First-principles data

α-Al2O3, carbon substituting for oxygen, charge +1, spin 1/2, about C1 symmetry, nucleus: Al with 5 O at 1.81 to 2.06 Å, 2.41 Å from the atom with the most spin by r²SCAN on HSE06 geometries (remark: this charge is never the stable one) -> e²qQ/h of ²⁷Al 5.56 MHz, spin density integrated over the atom's Voronoi cell 0.038 electrons
wurtzite AlN in P63mc, N on Al's site, charge -3, spin 1/2, about C1 symmetry, nucleus: Al with 4 N at 1.81 to 1.90 Å, 2.89 Å from the atom with the most spin by r²SCAN on HSE06 geometries (remark: the sign means little, as η is near 1) -> e²qQ/h of ²⁷Al 4.20 MHz